Compound; Space group; System; Theory; Remark; Result
θ-Al2O3; C2/m; vacancy of Al, on the Al site with 4 O neighbours at a mean 1.77 Å, net spin 3 μB at charge +2 and 2 μB at charge +1; HISS; "the same atoms are lower as another defect; the spin is unsure; from an extrapolated curve; such values missed their lab check"; "reorganisation energy λ for q = +2, starting at the q = +1 equilibrium geometry 1.48 eV; Huang-Rhys parameter for charge state +2, from the relaxed geometry of charge state +1 25"
diamond cubic Si; -; Sn_Si–Te_Si, net spin 1 μB at charge +1 and 0 μB at charge 0; r2SCAN; "depends on the cell's size; such values missed their lab check"; "reorganisation energy λ for q = +1, starting at the q = 0 equilibrium geometry 0.01 eV; Huang-Rhys parameter for charge state +1, from the relaxed geometry of charge state 0 0.37; effective phonon energy ħΩ in charge state +1, along the +1/0 configuration coordinate 29 meV; reorganisation energy λ for q = 0, starting at the q = +1 equilibrium geometry 0.01 eV; Huang-Rhys parameter for charge state 0, from the relaxed geometry of charge state +1 0.36; effective phonon energy ħΩ in charge state 0, along the +1/0 configuration coordinate 28 meV"
HfO2; Pca21; In on Hf's site, net spin 1 μB at charge 0 and 0 μB at charge -1; HISS; "the same atoms are lower as another defect; such values missed their lab check"; "reorganisation energy λ for q = 0, starting at the q = -1 equilibrium geometry 1.29 eV; Huang-Rhys parameter for charge state 0, from the relaxed geometry of charge state -1 41; effective phonon energy ħΩ in charge state 0, along the 0/-1 configuration coordinate 26 meV; reorganisation energy λ for q = -1, starting at the q = 0 equilibrium geometry 1.41 eV; Huang-Rhys parameter for charge state -1, from the relaxed geometry of charge state 0 43; effective phonon energy ħΩ in charge state -1, along the 0/-1 configuration coordinate 28 meV"
4H-SiC; P63mc; B_C–Mg_Si, on the hexagonal site of Si and the quasi-cubic site of C, net spin 2 μB at charge +1 and 1 μB at charge 0, in a metastable form at charge +1; HSE06; "one charge is never the lowest (negative U); such values missed their lab check"; "reorganisation energy λ for q = +1, starting at the q = 0 equilibrium geometry 0.28 eV; Huang-Rhys parameter for charge state +1, from the relaxed geometry of charge state 0 4.3; effective phonon energy ħΩ in charge state +1, along the +1/0 configuration coordinate 53 meV; reorganisation energy λ for q = 0, starting at the q = +1 equilibrium geometry 0.32 eV; Huang-Rhys parameter for charge state 0, from the relaxed geometry of charge state +1 4.6; effective phonon energy ħΩ in charge state 0, along the +1/0 configuration coordinate 60 meV"